First-principles data

Task: estimate the r2SCAN result for TiTaGe (P4/nmm).
Answer: electronic density of states near the Fermi level (within about 0.4 eV) 0.574 states/eV per atom and maximum zone-centre phonon frequency ω_max of the modelled cell 277.0 1/cm

Task: estimate the SCAN result for Nb6SnIr (Pm-3).
Answer: electronic density of states near the Fermi level (within about 0.4 eV) 0.955 states/eV per atom

Task: estimate the AM05 result for orthorhombic MgLaMn₂Al (F222, #22).
Answer: electronic density of states near the Fermi level (within about 0.4 eV) 1.015 states/eV per atom, spin polarisation near the Fermi level 10.40 % and largest atomic spin magnetic moment 0.977 μB

Task: estimate the r2SCAN result for orthorhombic Hf₂ZrVZn₂Ga₂ (C222, #21).
Answer: electronic density of states near the Fermi level (within about 0.4 eV) 0.617 states/eV per atom, maximum zone-centre phonon frequency ω_max of the modelled cell 241.9 1/cm and HfZrZnGa–HfVZnGa mixing energy (I-4m2 endmembers as reference) 26.83 meV atom⁻¹